Formula & System & Method & Remark & Result \\
\hline
single gas-phase pair of neutral Si and Ga atoms & lowest electronic state found, classical scattering, repulsive part of the potential, vs. center-of-mass energy & scalar-relativistic CCSD(T) & not checked against measurements & σ$_{m}$ at 100 eV 3.07 Å² \\
single gas-phase pair of neutral Ru and Re atoms & lowest electronic state found, classical scattering, repulsive part of the potential, vs. center-of-mass energy & scalar-relativistic r2SCAN & not checked against measurements & σ$_{m}$ at 100 eV 4.72 Å²; σ$_{m}$ at 300 eV 3.25 Å²; σ$_{m}$ at 1000 eV 1.96 Å²; σ$_{m}$ at 3000 eV 1.11 Å² \\
single gas-phase pair of neutral H and Cl atoms & lowest electronic state found, classical scattering, repulsive part of the potential, vs. center-of-mass energy & scalar-relativistic Hartree-Fock & not checked against measurements & σ$_{m}$ at 100 eV 0.742 Å²; σ$_{m}$ at 300 eV 0.301 Å²; σ$_{m}$ at 1000 eV 0.0837 Å²; σ$_{m}$ at 3000 eV 0.0217 Å² \\
single gas-phase pair of neutral B and Os atoms & lowest electronic state found, classical scattering, repulsive part of the potential, vs. center-of-mass energy & scalar-relativistic CCSD(T) & not checked against measurements & σ$_{m}$ at 100 eV 2.51 Å²; σ$_{m}$ at 300 eV 1.48 Å²; σ$_{m}$ at 1000 eV 0.721 Å²; σ$_{m}$ at 3000 eV 0.330 Å² \\